DFT results

Sc2TiRu3 in P4/mmm, tetragonal
functional: r²SCAN
permittivity at 633 nm (ε1): 8.9
permittivity at 633 nm (ε2): 21